At the DFT-LDA level, monoclinic C2GeSi5 (space group Cm) shows a density of states N(E) averaged over approximately EF ± 0.2 eV of 0.252 states/eV per atom.